Computed values

- monoclinic ZrU3S4Se4 (Pm): DFT (r2SCAN) formation energy -1.7 eV/atom
- TaNbPd (P4/nmm): MACE-MPA-0 (machine-learned potential) formation energy -0.3 eV/atom
- Ba8Ag2AsP (C2/m): DFT (PBEsol) formation energy -0.4 eV/atom
- Sc3NO3 (P21/m): DFT (LDA) (remark: doubtful: it includes the strain energy of another functional's geometry) formation energy -3.4 eV/atom
- hexagonal Ta2Fe3Ga (P63/mmc): SevenNet-l3i5 (machine-learned potential) formation energy -0.3 eV/atom
- monoclinic ordered GeS0.4Se0.2Te0.4 (Cm): hybrid DFT (HSE06) (remark: doubtful: it includes the strain energy of another functional's geometry) formation energy -0.1 eV/atom
- rhombohedral ordered ZnSi0.75Ge0.25O3 (R3): DFT (r2SCAN) formation energy -2.1 eV/atom
- Ti3MoC3N (R3m): DFT (LDA) (remark: doubtful: it includes the strain energy of another functional's geometry) formation energy -1.1 eV/atom
- tetragonal Hf4O5 (I4/m): DFT (PBEsol) formation energy -2.7 eV/atom
- trigonal Ac2S2Te (P-3m1): PET-OMat-S (machine-learned potential) formation energy -2.1 eV/atom
- HfIrGa5 (P4/mmm): SevenNet-l3i5 (machine-learned potential) (remark: doubtful: it relaxed to a cell whose proportions differ from the given one's by over 8%) formation energy -0.4 eV/atom
- monoclinic ordered ZrSe0.5Te0.75S0.75 (Cm): LAK (remark: doubtful: it includes the strain energy of another functional's geometry) formation energy -1.4 eV/atom